DFT results

Crystal	Space group	Theory	Reflectance (λ = 450 nm) [%]	Reflectance (λ = 550 nm) [%]	Reflectance (λ = 633 nm) [%]	Reflectance (λ = 650 nm) [%]
Sr2Pd6InGe	C2/m	DFT (r2SCAN)	55	51	50	49
TaCu3Zn2	P4/mmm	DFT (r2SCAN)	35	54	76	78